DFT results

crystal  symmetry  functional  result
FeIr4Al3  P4/mmm  r2SCAN  density 13.98 g/cm³; energy above competing phases 9 meV/atom; cohesive energy 6.32 eV/atom; states at Fermi level 0.20 per eV per atom
monoclinic calcium tin oxide (Ca₃SnO₄)  No. 11  r2SCAN  density 4.29 g/cm³; energy above competing phases 135 meV/atom; cohesive energy 5.28 eV/atom
trigonal copper nickel tungsten sulfide (Cu₃Ni₂W₂S₁₁)  No. 143  r2SCAN+rVV10  density 5.34 g/cm³; cohesive energy 4.51 eV/atom; states at Fermi level 0.38 per eV per atom
orthorhombic tungsten technetium silicide (WTcSi)  No. 62  r2SCAN  density 12.05 g/cm³; cohesive energy 6.43 eV/atom; states at Fermi level 0.744 per eV per atom
triclinic samarium bismuth molybdenum oxide (SmBiMoO₅)  No. 2  r2SCAN+rVV10  density 7.45 g/cm³; energy above competing phases 126 meV/atom; states at Fermi level 0.05 per eV per atom
monoclinic copper indium oxide (Cu₅InO₄)  No. 13  r2SCAN+rVV10  density 6.59 g/cm³; energy above competing phases 77 meV/atom; cohesive energy 4.27 eV/atom
MgOs2O6  Pnn2  HSE06  density 8.11 g/cm³
monoclinic yttrium nickel oxide (YNiO₂)  No. 12  r2SCAN+U  density 4.85 g/cm³